Simulation summary

## rocksalt ScSb (space group Fm-3m)
r²SCAN results
N(E) within ~0.2 eV of E_F: 0.145 states/eV per atom
polycrystalline shear modulus in the Voigt-Reuss-Hill approximation: 40.90 GPa
polycrystalline Young's modulus (Hill): 102.8 GPa
stiffness matrix element C11: 160.3 GPa
stiffness matrix element C12: 25.70 GPa
stiffness matrix element C44: 28.96 GPa

## RuPt6Ni (space group P4/mmm)
HSE12s results
N(E) within ~0.2 eV of E_F: 0.374 states/eV per atom
spin polarisation in the vicinity of the Fermi level: -26.29 %
highest spin moment of any atom: 2.875 Bohr magnetons

## Pd6SbTe2 (space group I4mm), at 10 GPa
r²SCAN+rVV10 results
N(E) within ~0.2 eV of E_F: 0.532 states/eV per atom

## NbTa4PtAl2 (space group Pm), using the NbMo4PtAl2 cell parameters
GGA-PBEsol results
N(E) within ~0.2 eV of E_F: 0.472 states/eV per atom

## NbWSe4 (space group Cm)
LAK results
N(E) within ~0.2 eV of E_F: 0.423 states/eV per atom

## Nb2MoTe6 (space group C2/m), +0.5% biaxial strain parallel to (100)
rev-vdW-DF2 results
remark: doubtful
N(E) within ~0.2 eV of E_F: 0.364 states/eV per atom

## MnFe5Pt2 (space group I4/mmm), using the MnFe5Co2 cell parameters
LAK results
N(E) within ~0.2 eV of E_F: 0.519 states/eV per atom
spin polarisation in the vicinity of the Fermi level: -56.92 %
highest spin moment of any atom: 3.036 Bohr magnetons

## TaVW2C3 (space group R3m)
v2-sregTM results
N(E) within ~0.2 eV of E_F: 0.462 states/eV per atom

## Ta3Nb7 (space group C2/m)
HISS results
N(E) within ~0.2 eV of E_F: 1.181 states/eV per atom

## Ca2ZnCuO4 (space group Cmmm)
GGA-PBEsol results
N(E) within ~0.2 eV of E_F: 0.080 states/eV per atom

## Nb2WMo5 (space group Imm2)
GGA-PBEsol results
N(E) within ~0.2 eV of E_F: 0.476 states/eV per atom

## CuAl8 (space group I4/mmm), -1% biaxial strain parallel to (001)
DFT-LDA results
N(E) within ~0.2 eV of E_F: 0.321 states/eV per atom